DFT results

SnWO$_4$ (tin(II) tungstate) in I4$_1$md, (110) surface plane, 9.5 Å slab by r²SCAN -> mean nearest-neighbour (NN) spacing 1.861 Å, distance between the top and bottom atomic planes of the slab 9.495 Å, separation of the closest pair of atoms 1.718 Å
orthorhombic nickel monogermanide, arsenic incorporated on the germanium sublattice, on 1 of 16 sublattice sites by PBE -> energy of substitution 0.09 eV